When Ag substituted on the Co sublattice at the Si-terminated CoSi2(111) ‖ β-Si3N4(0001) coincidence interface (most favorable segregation site, 1 solute per 0.49 nm², supercell with 4:1 surface cells, rotation angle 0°, in-plane strains in Si3N4 of -1.2% and -1.2%) is calculated with r2SCAN (remark: an idealized interface, with no sites tried inside the Si3N4), the d_min(Ag-Si) at the Ag solute is 2.49 Å, the d_min(Ag-N) at the Ag solute is 3.32 Å, the d_min(Ag-Co) at the Ag solute is 3.43 Å, the Bader charge of the Ag solute is -0.52 e and the Voronoi cell volume of the Ag solute is 15.7 Å^3.